crystal  system  theory  remark  isotropic ²⁷Al HFCC [MHz]  ²⁷Al anisotropic hyperfine constant b (A∥ = a + 2b) [MHz]
α-Al2O3  Pd_Al, charge -1, spin 1, about C3 symmetry, nucleus: Al with 6 O at 1.89 to 1.95 Å, 2.68 Å from the atom with the most spin  DD-PBE0 on HSE06 geometries  the isotropic part lacks core polarization  -3.10  0.73